Simulation summary

TiMoC (P3m1) was studied in PET-OMAD-S (machine-learned potential) (remark: doubtful: the cell is unstable against strain in DFT), where its elastic constant C44 equals 45.28 GPa.